compound & system & theory & remark & binding energy to the surface (negative if bound) [eV] & adsorption energy relative to ½ Cl2 [eV] \\
\hline
atomic Cl adsorbed on α-cristobalite SiO2(101) with 4.9 NH2 per nm² & coverage 0.61 per nm² & HSE06-D3//r2SCAN+rVV10 & not checked against measurements; the surface is metastable, as it has a lower form & -0.82 & 0.50 \\